{"compound": "clean TiN(100)", "system": "reaction [C2H5S]* + Ru(tmm)(CO)3 → [C2H5S]Ru(tmm)(CO)2* + CO (Ru(tmm)(CO)3 = tricarbonyl(trimethylenemethane)ruthenium) at a full inhibitor layer of diethyl sulfide (bound by Et2S → C2H5S* + C2H5*; 2.2 per nm²), less one molecule per cell,, 1.78 nm² of surface per supercell", "method": "optB88-vdW//r²SCAN+rVV10", "remark": "not checked against measurements; a spectator ligand has slipped on or left its metal; an unconfirmed saddle; the top may be a constrained point on the way into the layer", "transition-state energy relative to the separated reactants [eV]": 0.39, "surface reaction barrier starting from the adsorbed state [eV]": 1.55}
{"compound": "a-HfO2 slab with 6.7 surface OH per nm²", "system": "reaction O-H* + Hf(NEtMe)4 → O-Hf(NEtMe)3* + HNEtMe (Hf(NEtMe)4 = tetrakis(ethylmethylamido)hafnium) at a full inhibitor layer of bis(dimethylamino)dimethylsilane (bound by SiMe2(NMe2)2 + H* → SiC4H12N* + C2H7N; 1.7 per nm²), at a gas pressure of 10 Pa, in a 1.19 nm² simulation cell", "method": "transition-state theory on HSE06-D3(BJ)//r²SCAN+rVV10", "remark": "not checked against measurements; a surface atom is drawn up, over an unknown barrier; an unconfirmed saddle; one patch of a glass that a learned potential made; with estimated vibrations", "base-10 logarithm of the unimolecular rate constant from the adsorbed state in s⁻¹ at 250 °C": -6.1, "log10 of the back-reaction rate constant in s⁻¹ at 250 °C": 3.5, "log10 of the reactive sticking coefficient at 250 °C": -16.6}
{"compound": "bare (110) face of tungsten", "system": "HfCl4 adsorbed on a full inhibitor layer of butanethiol (bound by BuSH → C4H9S* + ½ H2; 6.1 per nm²), at a gas pressure of 10 Pa, in a 1.48 nm² simulation cell", "method": "transition-state theory on rev-vdW-DF2//r²SCAN+rVV10", "remark": "not checked against measurements; with estimated vibrations", "log10 θ_eq of the intact molecule at 250 °C, neglecting reactions": -10.7}
{"compound": "bare (111) face of copper", "system": "reaction NiCp2 → C10H9Ni* + H* (by C-H scission; NiCp2 = bis(cyclopentadienyl)nickel) at a full inhibitor layer of aniline (bound by aniline → C6H6N* + ½ H2; 5.4 per nm²), less one molecule per cell,, at a gas pressure of 10 Pa, in a 1.48 nm² simulation cell", "method": "transition-state theory on rev-vdW-DF2//r²SCAN+rVV10", "remark": "not checked against measurements; with estimated vibrations", "Arrhenius E_a of the reaction from the adsorbed state at 250 °C [eV]": 2.99, "base-10 logarithm of the unimolecular rate constant from the adsorbed state in s⁻¹ at 250 °C": -15.6, "log10 of the back-reaction rate constant in s⁻¹ at 250 °C": 7.8, "log10 of the reactive sticking coefficient at 250 °C": -28.4}
{"compound": "α-cristobalite SiO2(101) surface with 4.9 Si-H groups per nm²", "system": "reaction Si-H* + Hf(MeCp)2Me(OMe) → Si-Hf(MeCp)2(OMe)* + CH4 (Hf(MeCp)2Me(OMe) = methoxo(methyl)bis(methylcyclopentadienyl)hafnium), at a gas pressure of 10 Pa, in a 1.63 nm² simulation cell", "method": "transition-state theory on rev-vdW-DF2//r²SCAN+rVV10", "remark": "this method missed its lab check on sticking probabilities; with estimated vibrations", "base-10 logarithm of the unimolecular rate constant from the adsorbed state in s⁻¹ at 250 °C": -6.3}
{"compound": "(0001) surface of ruthenium with all fcc hollow sites occupied by hydrogen atoms", "system": "reaction MoF6 → MoF5* + F*, 1.01 nm² of surface per supercell", "method": "r²SCAN+rVV10", "remark": "not checked against measurements", "E(adsorbed products) − E(separated reactants) [eV]": 0.77}